r2SCAN predicts that Ba₅As₃O₁₂S (P2₁/m, monoclinic) has an elastic constant (C11) of 90.1 GPa, an elastic constant (C12) of 44.8 GPa, an elastic constant (C13) of 34.6 GPa, an elastic constant (C22) of 119 GPa, an elastic constant (C23) of 46.6 GPa and an elastic constant (C33) of 84.9 GPa. r2SCAN predicts that GaCuY₂Ge₂ (Pmm2, orthorhombic) has an elastic constant (C11) of 144 GPa, an elastic constant (C12) of 38.8 GPa, an elastic constant (C13) of 36.3 GPa, an elastic constant (C22) of 203 GPa, an elastic constant (C23) of 73.1 GPa and an elastic constant (C33) of 212 GPa.